HSE06 gives an O vacancy with added S near the interface of SiO2 on the polar faces of 4H-SiC (in a-SiO2 0.7 Å from interface 2, the C-face 4H-SiC(000-1)/a-SiO2 interface) (remark: one site in one model; shallow levels aren't counted) a lowest-formation-energy charge state with the Fermi level at the valence band edge of 4H-SiC of 1 e and an equilibrium defect charge with E_F aligned to the bottom of the conduction band of 4H-SiC of 0.00 e.